DFT results

We ran PBEsol on YScCu [I4mm] (on the lattice of YScAg) (remark: doubtful: two programs disagree under PBEsol) and found that its intraband plasma energy for polarisation parallel to the c axis is 1.843 eV, its basal-plane ρλ is 12.12 10⁻¹⁶ Ω m² and its (ρλ)_c is 24.12 10⁻¹⁶ Ω m².
We ran r2SCAN on LaCu2Zn2B [P4/mmm] (remark: doubtful) and found that its intraband plasma energy for polarisation parallel to the c axis is 2.828 eV and its (ρλ)_c is 23.51 10⁻¹⁶ Ω m².
When Ti2CAs [R-3m] is calculated with PBEsol (remark: doubtful), the intraband plasma energy for polarisation parallel to the c axis is 3.216 eV and the (ρλ)_c is 15.30 10⁻¹⁶ Ω m².
When Hf2GaSb3 [P-4m2] (on the lattice of Hf2SnSb3) is calculated with PBEsol (remark: doubtful), the intraband plasma energy for polarisation parallel to the c axis is 2.333 eV and the (ρλ)_c is 46.66 10⁻¹⁶ Ω m².